According to r2SCAN+rVV10, Fm-3m Au(110) on Pbcn Rh2S3(100), fit 2 (remark: this method failed a lab check: work of separation) has a work of separation of 1.47 J m-2.
At the r2SCAN+rVV10 level, ThN(111) (Fm-3m) on a Nb₂O₅(001) (C2/c) substrate (remark: this method failed a lab check: work of separation) shows a work of separation of 2.93 J m-2.
According to r2SCAN+rVV10, Ta₂C(0001) (P-3m1) on a Cu(111) (Fm-3m) substrate has a work of separation of 4.50 J m-2, a shortest distance across the interface of 2.50 angstrom and a contact potential difference Φ(Ta₂C) − Φ(Cu) of 0.128 eV.
At the r2SCAN+rVV10 level, Rb₂HgO₂(110) (I4/mmm) on a Sb₂Te₃(0001) (R-3m) substrate shows a work of separation of 0.291 J m-2, a shortest distance across the interface of 3.37 angstrom and a dipole potential step across the interface of -0.571 eV.